[HSE06] bixbyite indium(III) oxide, Y_In defect, on the 24d site with 6 O neighbours at a mean 2.19 Å: nearest-neighbour Y–O distance, charge state 0 = 2.19 Å, Y dopant offset from the lattice site at q = 0 = 0.01 Å